A (10-10) film of Ge1 Mn2 (ca. 14 Å thick, outermost manganese exchanged for titanium) was studied in DFT (r2SCAN) (remark: doubtful), where its E_vac − E_F equals 3.68 eV.
The (100) surface plane of Pt7 Si2 Zr1 in I4/mmm (film thickness 7.9 Å) was studied in hybrid DFT (HSE06), where its E_vac − E_F equals 4.92 eV.
The (110) surface plane of In1 Pd2 Zr3 in P4/mmm (film thickness 4.4 Å) was studied in r²SCAN+rVV10, where its E_vac − E_F equals 3.84 eV.
Within DFT-LDA, the (001) surface plane of Pd1 Si1 Sr1 in P2₁3 (film thickness 9.7 Å) is found to have an E_vac − E_F of 3.53 eV.
Within mBEEF, the (110) surface plane of Mg1 Nb1 Zn2 in P4/mmm (film thickness 4.1 Å) is found to have an E_vac − E_F of 3.70 eV.
The (110) surface plane of Co1 Cr1 V2 in P4/mmm (film thickness 8.1 Å) was studied in DFT (r2SCAN) (remark: doubtful), where its E_vac − E_F equals 4.71 eV.
Within MVS, the (110) surface plane of Al2 Ni1 Ru2 in I4mm (film thickness 4.2 Å) is found to have an E_vac − E_F of 4.77 eV.
The (001) surface plane of Al1 Ga2 Sr1 in Pnma (film thickness 11.4 Å) was studied in WC, where its E_vac − E_F equals 3.20 eV.
Within r²SCAN+D3(BJ)-ATM, the (100) surface plane of Sc7 Y3 in C2/m (film thickness 8.3 Å) is found to have an E_vac − E_F of 3.11 eV.
Within DFT (PBEsol), the (110) surface plane of In2 Ir1 in Fm3̄m (film thickness 8.9 Å) is found to have an E_vac − E_F of 4.38 eV.
A sheet of Se6 Sn2 V1 in R3̄ (2 monolayers) was studied in TM (remark: not the ground state; doubtful), where its E_vac − E_F equals 5.69 eV.
The (101̄0) surface plane of Co2 Ga3 Rh1 Zr3 in P6̄2m (film thickness 6.0 Å) was studied in DFT (r2SCAN), where its E_vac − E_F equals 3.75 eV.
The (112̄0) surface plane of K1 Te2 Zr1 in R3m (film thickness 4.1 Å) was studied in DFT (r2SCAN) (remark: doubtful: the cell's symmetry or starting geometry may have kept it from a lower structure), where its E_vac − E_F equals 3.23 eV.
Within DFT (PBEsol), the (100) surface plane of B2 C1 Rh2 Th1 in I4/mmm (film thickness 7.7 Å) is found to have an E_vac − E_F of 4.29 eV.
Within r²SCAN+D3(BJ)-ATM, the (100) surface plane of Al5 Au1 Pt1 Sr1 in Imm2 (film thickness 10.3 Å) is found to have an E_vac − E_F of 4.16 eV.
The (001) surface plane of Co1 Mg4 in C2/c (film thickness 15.6 Å) was studied in DFT-LDA, where its E_vac − E_F equals 3.44 eV.